Calculated properties

At the DFT-HSE06 level, Ag₂CdGeSe₃Te [Cm] (-0.8% isotropic strain within the (010) plane) shows a calculated bandgap energy of 0.74 eV.